Formula  Functional  Remark  Defect formation energy (DFE) at q = 0, Mo-rich, with Co relative to hcp Co and O relative to O<sub>2</sub> gas [eV]  Defect formation energy (DFE) at q = 0, S-rich, with Co relative to hcp Co and O relative to O<sub>2</sub> gas [eV]
adjacent substitutional cobalt (on the molybdenum site) and oxygen (on the sulfur site) in free-standing monolayer 2H-MoS<sub>2</sub>  HSE06  a hybrid suits the metal reservoir poorly; a lower bound, as the guest's own compounds aren't counted; not checked against measurements  1.76  0.30